Task: estimate the r2SCAN result for neutral F in an interstitial position in SrSbAsO6 (space group P312) (27-atom cell).
Answer: calculated HOMO-LUMO gap 1.433 eV

Task: estimate the TM result for TiSi2-type RuAl2.
Answer: calculated HOMO-LUMO gap 0.153 eV

Task: estimate the r²SCAN+rVV10 result for Sn substituting for In (site 1 of 5) in In5AlAs2Sb4 (space group Pm) (1 in 10).
Answer: calculated HOMO-LUMO gap 0.000 eV

Q: What does AM05 give for As substituting for P (site 3 of 3) in In7NP6 (space group Cm) (1 in 12)?
A: The calculated HOMO-LUMO gap is 0.000 eV.

Task: estimate the r²SCAN+rVV10 result for Sn-site As in 4H-tin(IV) sulfide (1 in 8).
Answer: calculated HOMO-LUMO gap 0.000 eV

Task: estimate the optB88-vdW result for Cl substituting for Te (site 2 of 4) in WSTe (space group Cm) (12.5% Cl).
Answer: calculated HOMO-LUMO gap 0.000 eV

Task: estimate the PBEsol result for a neutral Cl vacancy in PdFeCl4 (space group I-4) (24-atom cell).
Answer: calculated HOMO-LUMO gap 0.000 eV

Q: What does GFN1-xTB (tight binding) give for As substituting for Se (site 2 of 3) in Mo2SSe3 (space group P3m1) (16.7% As) (remark: doubtful: it relaxed to a cell whose proportions differ from the given one's by over 8%)?
A: The calculated HOMO-LUMO gap is 0.000 eV.

Task: estimate the r²SCAN+rVV10 result for Cr substituting for Ge in CaGeO3 perovskite (space group Pnma) (1 in 8).
Answer: calculated HOMO-LUMO gap 0.627 eV

Q: What does HSE06 give for I substituting for Te in HgTe (space group F-43m) (25% I)?
A: The calculated HOMO-LUMO gap is 0.000 eV.

Task: estimate the PBEsol result for In-site Ge in indium monosulfide (space group Pnnm) (1 in 16) (remark: doubtful: it relaxed to a cell whose proportions differ from the given one's by over 8%).
Answer: calculated HOMO-LUMO gap 0.000 eV

Q: What does HSE06 give for Mg-site Ru (4-fold site) in hexagonal magnesium boron nitride (1 in 18)?
A: The calculated HOMO-LUMO gap is 1.795 eV, the total magnetic moment per cell is 4 Bohr magnetons and the largest single-site spin moment (m_max) is 2.866 Bohr magnetons.

Task: estimate the LDA result for Cr-site Mo in HfCrRuAl (space group F-43m) (1 in 8) (remark: doubtful: the moment doesn't fit the electron count, so bands are partly filled on this k-mesh).
Answer: calculated HOMO-LUMO gap 0.000 eV

Q: What does LDA give for a neutral Se vacancy (site 3 of 3) in Zr2Se3Te (space group C2/m) (36-atom cell)?
A: The calculated HOMO-LUMO gap is 0.000 eV.

Q: What does LDA give for Ge3Se2Te (space group P21/m) (remark: doubtful: the k-points may have missed a band edge, or a crossing of bands)?
A: The calculated HOMO-LUMO gap is 0.098 eV.

Task: estimate the HSE06 result for Ge-site As in GeSi8C (space group Cm) (1 in 4).
Answer: calculated HOMO-LUMO gap 0.000 eV